matlockite-type strontium bromide fluoride | r2SCAN meta-GGA | density 4.70 g/cm³ | E_coh per atom 4.72 eV/atom